formula  symmetry  case  theory  remark  result
ZB GaAs  -  rhenium-on-gallium substitution, charge state q = 0  DFT (r2SCAN)  -  isotropic on-site force constant of Re 20.8 eV/Å²
an adatom of Cl on free-standing monolayer 2H-WSe2  -  -  hybrid DFT (HSE06)  not checked against measurements  formation energy of the neutral defect relative to gas-phase Cl$_2$ 0.62 eV
electron attachment to an isolated ZnH(SiH$_3$) molecule with dissociation into neutral ZnH and the SiH$_3$⁻ anion  -  -  ωB97M-V//ωB97X-D3(BJ)  not checked against measurements  0 K thermochemical threshold energy 1.53 eV
Ru(0001)-p(2×2)-O (θ = 1/4, hcp sites)  -  O atom (bonded to C and Hf; one of 2 alike) of intact adsorbed Hf(OMe)4, areal coverage of 0.99 per square nanometer  RPBE ΔSCF on r2SCAN+rVV10 geometries  its lab check passed, but had no case like this  O 1s BE (vs. E$_F$, one-point calibration to experiment) 531.08 eV
α-quartz SiO$_2$  P3$_2$21  arsenic–vacancy complex (As$_{Si}$–Va$_{O}$), M$_{tot}$ = 0 μ_B at q = +1, M$_{tot}$ = 1 μ_B at q = 0, metastable state at q = +1  HISS  this method missed its lab check  (+/0) donor level above the valence band 5.33 eV; (+/0) donor level below the conduction band 3.64 eV
aqueous cleavage of the Ti-N bond of Ti(NH2)3-NHTi(NH2)3 (a cluster model of a nitrogen-rich nitride of Ti) by HCl  -  with 3 extra waters treated explicitly, 1 mol L⁻¹ preassembled etchant, direct pathway involving no adduct  LC-ωPBE-D3(BJ)/SMD//B3LYP-D4  this method missed its lab check; includes the metal's uptake of water; the metal may hold too few waters; forms with a further bridge, which can be much lower, were left out  reactant-complex free energy at 25 °C, referenced to the free reactants -317.3 kJ mol⁻¹; G(TS) − G(separated reactants) at 25 °C for forming Ti-Cl and breaking Ti-N -261.1 kJ mol⁻¹; Gibbs free energy of the product complex relative to the separated reactants at 25 °C -306.8 kJ mol⁻¹
gaseous InH3  -  -  rev-vdW-DF2//r2SCAN+rVV10  only r2SCAN+rVV10 has a lab check's verdict  E$_{dim}$ per dimer (negative = bound) -1.04 eV
gas-phase ion-pair formation e⁻ + Si(OH)3(OMe) → Si(OH)2(OMe)⁺ + OH⁻ + e⁻  -  -  B2GP-PLYP-D3(BJ)//ωB97X-D3(BJ)  not checked against measurements  0 K thermochemical threshold energy 10.50 eV